Computed values

ligand-exchange equilibrium [Zr(OH)4(H2O)2] + C2H8O7P2 ⇌ [Zr(C2H5O7P2)(OH)(H2O)4] + H2O in water, ligand, in any protonation state: 1-hydroxyethane-1,1-diphosphonate by r²SCAN-D4/SMD//B3LYP-D4 with no outer waters (remark: not checked against measurements, and ωB97M-V/SMD's mean absolute error on binding constants is 8.1 log units) → log10 of the equilibrium constant at 25 °C 18.0
[TaO(OH)3(H2O)2](aq) + NCS⁻(aq) + H⁺(aq) ⇌ [Ta(NCS)(OH)4(H2O)](aq) + H2O, ligand, in any protonation state: thiocyanate by PBE0-D3(BJ)/SMD//B3LYP-D4 with 12 explicit outer waters (remark: not checked against measurements, and ωB97M-V/SMD's mean absolute error on binding constants is 1.8 log units) → log10 of the equilibrium constant at 25 °C 6.5
ligand exchange between [NbF5(OH)]⁻ and HF yielding [NbF6]⁻ and H2O in aqueous solution by ωB97M-V/SMD//B3LYP-D4 with no outer waters (remark: not checked against measurements, and ωB97M-V/SMD's mean absolute error on binding constants is 8.1 log units) → log10 of the equilibrium constant at 25 °C 6.9, standard Gibbs energy of reaction at 25 °C -39.1 kJ/mol
ligand exchange between [MoO3(OH)]⁻ and C2H5NO2 yielding [MoO3(C2H4NO2)]⁻ and H2O in aqueous solution, ligand, in any protonation state: acetohydroxamate by r²SCAN-D4/SMD//B3LYP-D4 with 12 explicit outer waters (remark: not checked against measurements, and ωB97M-V/SMD's mean absolute error on binding constants is 1.8 log units) → log10 of the equilibrium constant at 25 °C 2.5
ligand-exchange equilibrium [WO2(C2H4O2)(OH)2(H2O)] + C2H4O2 ⇌ [WO2(C2H4O2)2(OH)2] + H2O in water, ligand, in any protonation state: acetate by ωB97M-V/SMD//B3LYP-D4 with 12 explicit outer waters plus a DLPNO-CCSD(T) correction found without them (remark: not checked against measurements, and ωB97M-V/SMD's mean absolute error on binding constants is 1.8 log units) → log10 of the equilibrium constant at 25 °C -0.6
reaction of [GeCl3(OH)3]²⁻ with Cl⁻ and H⁺ in water to give [GeCl4(OH)2]²⁻ and H2O by DLPNO-CCSD(T)/CBS//B3LYP-D4 plus ωB97M-V/SMD solvation with no outer waters and a literature proton hydration energy (remark: not checked against measurements, and ωB97M-V/SMD's mean absolute error on binding constants is 8.1 log units) → log10 of the equilibrium constant at 25 °C 8.4
the aqueous equilibrium [TeO(OH)5]⁻ + HF ⇌ [TeOF(OH)4]⁻ + H2O by DLPNO-CCSD(T)/CBS//B3LYP-D4 plus ωB97M-V/SMD solvation with no outer waters (remark: not checked against measurements, and ωB97M-V/SMD's mean absolute error on binding constants is 8.1 log units) → log10 of the equilibrium constant at 25 °C 6.9
reaction of [PtCl(OH)5]²⁻ with Cl⁻ and H⁺ in water to give [PtCl2(OH)4]²⁻ and H2O by ωB97M-V/SMD//B3LYP-D4 with 12 explicit outer waters (remark: not checked against measurements, and ωB97M-V/SMD's mean absolute error on binding constants is 1.8 log units) → log10 of the equilibrium constant at 25 °C 5.5, standard Gibbs energy of reaction at 25 °C -31.2 kJ/mol